Formula	Symmetry	Theory	Result
trigonal KPbLaBr6	P-31c, trigonal	r2SCAN+rVV10	nearest neighbours (La–Br) 2.95 Å; nearest neighbours (Pb–Br) 3.02 Å; nearest neighbours (K–Br) 3.25 Å
rhombohedral MgGe3Br8	R-3m, rhombohedral	r2SCAN+rVV10 shifted to the HSE06 gap	refractive index at 589 nm (across c) 2.45; refractive index at 589 nm (along c) 2.34
orthorhombic Ti5Pt6Al	Cmmm, orthorhombic	r2SCAN	nearest neighbours (Pt–Al) 2.73 Å; nearest neighbours (Ti–Pt) 2.75 Å
cubic ZrFe2Zn20	Fd-3m, cubic	r2SCAN+SOC	spin magnetisation 0.09 T